DFT results

## (100) Sc2I3 surface [C2/m, #12]
band alignment in G0W0 (on r2SCAN's bands) results
remark: about 0.6 eV more on a face of like energy
quasiparticle ionisation energy (IE) from G_0W_0: 4.64 eV
electron affinity χ of the lowest-energy surface from G_0W_0: 3.54 eV

## (100) K3SbS3 surface [P213, #198]
band alignment in G0W0 (on r2SCAN's bands) results
remark: about 0.7 eV more on a face of like energy
quasiparticle ionisation energy (IE) from G_0W_0: 5.51 eV
EA (G0W0): 0.99 eV
G0W0 driving force for oxygen evolution at pH 7: 0.25 eV
lesser of the water reduction and oxidation margins at pH 7 from G_0W_0 band edges of the most stable face: 0.25 eV

## SnIrSe [P21/c], (001) surface
band alignment in G0W0 (on r2SCAN's bands) results
remark: about 0.5 eV more on a face of like energy
quasiparticle ionisation energy (IE) from G_0W_0: 5.27 eV
EA (G0W0): 4.42 eV
G0W0 valence band offset (hole barrier) from InP at the most stable surface: -0.72 eV

## TiGeO4 [Cmmm], (100) surface
G₀W₀@r2SCAN, with the vacuum from r2SCAN results
quasiparticle ionisation energy (IE) from G_0W_0: 8.70 eV
EA (G0W0): 5.51 eV

## BiCd4O(BO3)3 [Cm], (010) surface, atoms: as cut
band alignment in G0W0 (on r2SCAN's bands) results
remark: a learned potential puts a cut that couldn't be used 0.59 J/m² lower
quasiparticle ionisation energy (IE) from G_0W_0: 8.65 eV
EA (G0W0): 4.61 eV

## (10-116) ordered ZnSe0.75S0.25 surface [R3m, #160]
band alignment in G0W0 (on r2SCAN's bands) results
quasiparticle ionisation energy (IE) from G_0W_0: 6.90 eV
electron affinity χ of the lowest-energy surface from G_0W_0: 4.06 eV

## (100) LiKSi2O5 surface [P21, #4]
band alignment in G0W0 (on r2SCAN's bands) results
quasiparticle ionisation energy (IE) from G_0W_0: 7.11 eV
electron affinity χ of the lowest-energy surface from G_0W_0: -1.42 eV

## (110) Al2ZnO4 spinel surface [Fd-3m, #227]
band alignment in G0W0 (on r2SCAN's bands) results
quasiparticle ionisation energy (IE) from G_0W_0: 8.67 eV
EA (G0W0): 1.41 eV

## (120) Cd5OS4 surface [I-4, #82]
band alignment in G0W0 (on r2SCAN's bands) results
quasiparticle ionisation energy (IE) from G_0W_0: 7.10 eV
electron affinity χ of the lowest-energy surface from G_0W_0: 5.23 eV

## ZrSnO4 [Cmmm], (100) surface
band alignment in G0W0 (on r2SCAN's bands) results
quasiparticle ionisation energy (IE) from G_0W_0: 8.92 eV
EA (G0W0): 4.51 eV

## (110) ZnMg2O3 surface [Cmc21, #36]
band alignment in G0W0 (on r2SCAN's bands) results
quasiparticle ionisation energy (IE) from G_0W_0: 7.95 eV
electron affinity χ of the lowest-energy surface from G_0W_0: 2.60 eV

## (102) defect chalcopyrite Al2ZnTe4 surface, against: ZnTe
band alignment in G0W0 (on r2SCAN's bands) results
quasiparticle ionisation energy (IE) from G_0W_0: 6.65 eV
EA (G0W0): 3.71 eV
E_CBM − E_CBM(ZnTe) at the G₀W₀ level: -0.16 eV
G0W0 valence band offset (hole barrier) from ZnTe: 0.46 eV
limiting band-offset barrier for carriers from ZnTe (G₀W₀): -0.16 eV

## (110) Bi4O7 surface [P-1, #2]
band alignment in G0W0 (on r2SCAN's bands) results
quasiparticle ionisation energy (IE) from G_0W_0: 5.64 eV
EA (G0W0): 3.26 eV
E_CBM − E(H⁺/H₂) at pH 7 (G0W0, vacuum energy scale): 0.77 eV
G0W0 driving force for oxygen evolution at pH 7: 0.39 eV
lesser of the water reduction and oxidation margins at pH 7 from G_0W_0 band edges of the most stable face: 0.39 eV

## (110) Ga2BiS4 surface [P4/nnc, #126]
band alignment in G0W0 (on r2SCAN's bands) results
quasiparticle ionisation energy (IE) from G_0W_0: 6.42 eV
EA (G0W0): 2.76 eV

## (100) Cd2GeO4 surface [Pnma, #62]
band alignment in G0W0 (on r2SCAN's bands) results
quasiparticle ionisation energy (IE) from G_0W_0: 7.54 eV
electron affinity χ of the lowest-energy surface from G_0W_0: 3.92 eV

## (10-14) SmKSe2 surface [R-3m, #166]
band alignment in G0W0 (on r2SCAN's bands) results
remark: 4f levels left out
quasiparticle ionisation energy (IE) from G_0W_0: 6.01 eV
EA (G0W0): 2.57 eV
E_CBM − E(H⁺/H₂) at pH 7 (G0W0, vacuum energy scale): 1.46 eV
G0W0 driving force for oxygen evolution at pH 7: 0.75 eV
lesser of the water reduction and oxidation margins at pH 7 from G_0W_0 band edges of the most stable face: 0.75 eV

## (100) AgC6O2N2H5S surface [P21/c, #14]
band alignment in G0W0 (on r2SCAN's bands) results
quasiparticle ionisation energy (IE) from G_0W_0: 6.69 eV
electron affinity χ of the lowest-energy surface from G_0W_0: 2.14 eV

## cubic BaZrO3 [Pm-3m], (110) surface
band alignment in G0W0 (on r2SCAN's bands) results
quasiparticle ionisation energy (IE) from G_0W_0: 7.34 eV
EA (G0W0): 2.17 eV

## (001) B2S2O9 surface [C2, #5]
band alignment in G0W0 (on r2SCAN's bands) results
quasiparticle ionisation energy (IE) from G_0W_0: 12.05 eV
electron affinity χ of the lowest-energy surface from G_0W_0: 1.02 eV

## BiSe2 [C2/m], (001) surface
band alignment in G0W0 (on r2SCAN's bands) results
remark: from the mean of two unlike faces
quasiparticle ionisation energy (IE) from G_0W_0: 5.41 eV
EA (G0W0): 4.33 eV
G0W0 valence band offset (hole barrier) from CdTe at the most stable surface: -0.88 eV
limiting band-offset barrier for carriers from CdTe (G₀W₀): -0.88 eV
G₀W₀ CBO vs. CdTe at the lowest-energy facet: 0.16 eV

## (110) WTaAgO6 surface [Ima2, #46]
band alignment in G0W0 (on r2SCAN's bands) results
remark: a learned potential puts a cut that couldn't be used 0.76 J/m² lower; the crystal distorts in a learned potential
quasiparticle ionisation energy (IE) from G_0W_0: 5.71 eV
electron affinity χ of the lowest-energy surface from G_0W_0: 1.60 eV

## ferroelectric LiNbO3 [R3c], (11-20) surface, atoms: as cut
band alignment in G0W0 (on r2SCAN's bands) results
quasiparticle ionisation energy (IE) from G_0W_0: 10.33 eV
EA (G0W0): 4.94 eV
observed: LiNbO3 (R3c): electron affinity 1.5 eV

## (010) AlCdSbTe surface [Pmn21, #31], against: water
band alignment in G0W0 (on r2SCAN's bands) results
quasiparticle ionisation energy (IE) from G_0W_0: 5.77 eV
EA (G0W0): 3.84 eV
E_CBM − E(H⁺/H₂) at pH 7 (G0W0, vacuum energy scale): 0.19 eV
G0W0 driving force for oxygen evolution at pH 7: 0.51 eV
lesser of the water reduction and oxidation margins at pH 7 from G_0W_0 band edges of the most stable face: 0.19 eV

## (01-1) BiK3O4 surface [P-1, #2]
band alignment in G0W0 (on r2SCAN's bands) results
remark: about 0.6 eV more on a face of like energy
quasiparticle ionisation energy (IE) from G_0W_0: 5.42 eV
EA (G0W0): 1.67 eV
G0W0 driving force for oxygen evolution at pH 7: 0.17 eV
lesser of the water reduction and oxidation margins at pH 7 from G_0W_0 band edges of the most stable face: 0.17 eV